DFT results

Compound & Space group & Method & Plasma frequency [eV] & Rms Fermi velocity [×10⁵ m/s] & Resistivity times mean free path [×10⁻¹⁶ Ω m²] & Lowest plasma frequency [eV] & Highest plasma frequency [eV] & Resistivity times mean free path along best axis [×10⁻¹⁶ Ω m²] \\
\hline
CaMnNiAs2 & I-4m2 & r2SCAN & 3.50 & 3.94 & 18.0 & 3.29 & 3.88 & 14.8 \\
SrMgCu2Zn & Imm2 & r2SCAN & 5.47 & 6.96 & 12.6 & 5.41 & 5.59 & 11.6 \\